Calculated properties

| formula | space group | case | functional | result |
|---|---|---|---|---|
| SrPbZr2O6 | Pmm2, #25 | in the unit cell of CaPbZr2O6 | PBE | theoretical energy gap 3.53 eV |
| rock-salt NbC | Fm-3m | - | PBEsol | near-Fermi-level density of states (DOS, window half-width ≈ 0.2 eV) 0.357 states/eV per atom; average Fermi velocity 8.253 10⁵ m/s |